Calculated properties

vdW-DF-cx predicts that the (111) surface of L12 ZrPt$_3$ (space group Pm$\bar{3}$m, No. 221) (d$_{slab}$ = 9.2 Å) has a work function of 4.93 eV.

SOGGA predicts that the (110) surface of BaCuGa2 (space group Cmcm) (7.8 Å film) has a work function of 3.85 eV.

r²SCAN predicts that the (110) surface of tetragonal Ba$_5$Sr$_4$Mg (space group P4/mmm, No. 123) (d$_{slab}$ = 6.1 Å) has a work function of 2.37 eV.

HSE predicts that a (10-10) film of Mg2Ir3Sb (about 8 Å thick (on the ordered crystal's own axes)) has a work function of 4.20 eV.

mBEEF gives the (100) surface of tetragonal Mg$_4$CuZn (space group I422, No. 97) (d$_{slab}$ = 16.4 Å) a work function of 3.61 eV.

r²SCAN+SOC gives the (11-20) surface of YScPd4Sn2 (space group R-3m) (9.3 Å film) a work function of 3.73 eV.

r²SCAN gives the (100) surface of LaZn5Ga2 (space group Immm) (10.1 Å film) a work function of 4.18 eV.

HSE predicts that the (101) surface of tetragonal Ta$_4$PtNi (space group P4/mcc, No. 124) (d$_{slab}$ = 3.9 Å) has a work function of 4.34 eV.

r²SCAN+SOC gives the (11$\bar{2}$0) surface of hexagonal CaLaPt$_4$In$_2$ (space group P$\bar{6}$m2, No. 187) (d$_{slab}$ = 11.5 Å) a work function of 3.73 eV.

HSE predicts that the (110) surface of tetragonal SrLa$_5$In$_4$ (space group P4/mmm, No. 123) (d$_{slab}$ = 8.3 Å) has a work function of 3.07 eV.

GGA-PBEsol predicts that the (110) surface of cubic RhIn$_2$ (space group Fm$\bar{3}$m, No. 225) (d$_{slab}$ = 11.1 Å) has a work function of 4.33 eV.

r²SCAN predicts that the (110) surface of TaRu2In (space group P4/mmm) (4.5 Å film) has a work function of 4.56 eV.

HISS predicts that the (100) surface of tetragonal YFe$_4$Si$_2$ (space group P4$_2$/mnm, No. 136) (d$_{slab}$ = 10.5 Å) (remark: doubtful) has a work function of 4.43 eV.

rev-vdW-DF2 predicts that the (0001) surface of hexagonal Ag$_3$Zn$_3$In (space group P6$_3$/m, No. 176) (d$_{slab}$ = 11.6 Å) has a work function of 4.65 eV.

r²SCAN+SOC gives the (100) surface of tetragonal LaRu$_2$Si$_2$N (space group I4/mmm, No. 139) (d$_{slab}$ = 10.2 Å) a work function of 4.25 eV.

r²SCAN predicts that the (110) surface of cubic HfAgCuIn (space group F$\bar{4}$3m, No. 216) (d$_{slab}$ = 9.2 Å) has a work function of 4.60 eV.

r²SCAN predicts that the (110) surface of monoclinic HfTi$_4$MoN$_6$ (space group C2/m, No. 12) (d$_{slab}$ = 8.6 Å) has a work function of 3.00 eV.

DFT-LDA predicts that the (10$\bar{1}$0) surface of rhombohedral Ba$_2$MgAu$_6$Al (space group R$\bar{3}$m, No. 166) (d$_{slab}$ = 7.9 Å) has a work function of 3.97 eV.

r²SCAN gives the (11$\bar{2}$0) surface of trigonal SrAl$_2$H$_2$ (space group P$\bar{3}$m1, No. 164) (d$_{slab}$ = 6.8 Å) a work function of 3.68 eV.

HSE predicts that a (10$\bar{1}$0)-cut slab of TaAu$_5$ (~13 Å slab cut parallel to {11-20} of the hexagonal parent structure, with Hg occupying the outermost Au sites) has a work function of 4.30 eV.

GGA-PBEsol predicts that the (110) surface of tetragonal NbW$_2$Ge$_2$Si$_4$ (space group I4mm, No. 107) (d$_{slab}$ = 4.6 Å) has a work function of 4.55 eV.

r²SCAN gives the (10$\bar{1}$1) surface of hexagonal HfNi$_6$Ge$_6$ (space group P6/mmm, No. 191) (d$_{slab}$ = 7.6 Å) a work function of 4.72 eV.

DFT-LDA predicts that the (010) surface of orthorhombic La$_5$NiTe$_2$ (space group Pbam, No. 55) (d$_{slab}$ = 12.5 Å) has a work function of 3.05 eV.

HISS gives a (010)-cut slab of Nb$_3$WMo$_2$ (t$_{film}$ ≈ 8 Å, surface ∥ parent {100}_tet, Cu replacing the outermost Mo) a work function of 3.68 eV.

HSE predicts that the (010) surface of orthorhombic Ta$_2$NbW$_3$ (space group Cmmm, No. 65) (d$_{slab}$ = 13.6 Å) has a work function of 4.84 eV.

HSE predicts that the (101) surface of tetragonal Zr$_4$GaSi (space group P4/mcc, No. 124) (d$_{slab}$ = 6.2 Å) has a work function of 3.38 eV.

HSE12 predicts that the (010) surface of monoclinic NiCu$_2$Sn$_4$ (space group C2/m, No. 12) (d$_{slab}$ = 4.1 Å) has a work function of 4.64 eV.

r²SCAN predicts that the (11-20) surface of AuSb (space group R-3m) (8.2 Å film) has a work function of 4.53 eV.

DFT-LDA gives the (001) surface of orthorhombic Ir$_6$CoGa$_5$ (space group Immm, No. 71) (d$_{slab}$ = 6.4 Å) (remark: doubtful) a work function of 5.31 eV.

GGA-PBEsol predicts that a (110)-cut slab of Au$_8$Sb (approximately 13 Å thick, with Pd on the outermost Au sites) has a work function of 4.84 eV.

r²SCAN gives the (100) surface of monoclinic Sc$_5$SbSe$_5$ (space group C2/m, No. 12) (d$_{slab}$ = 11.5 Å) a work function of 3.79 eV.

GGA-PBEsol predicts that the (110) surface of cubic ScAgCuIn (space group F$\bar{4}$3m, No. 216) (d$_{slab}$ = 9.2 Å) has a work function of 4.12 eV.